DFT results

| Crystal | System | Method | Remark | Decelerating force on the departing fragment at 173.86 fs [eV/Å] | Decelerating force on the departing fragment at 222.71 fs [eV/Å] |
|---|---|---|---|---|---|
| amorphous HfO2 with 6.7 OH per nm², then modified (OH replaced by F: 6.7 per nm²) | recoil ejection of HfF from the surface, kick along the outward normal to the group HfF as a whole, which has 2 Hf-O and 3 Hf-F bonds to the surface and whose Hf lies 1.90 Å below the highest atom, 1.19 nm² cell at 0 K, one trajectory after a recoil of 16.91 eV, the departing fragment being the kicked atoms with any ligands that hung on them, less any that have broken away | r2SCAN molecular dynamics | a learned potential made the glass | 2.68 | 0.82 |